{"formula": "Sc4CSb2", "sg": "I4/mmm", "xc": "PET-OMat-S (machine-learned potential)", "remark": "without LO-TO splitting", "highest zone-center phonon [cm-1]": 531}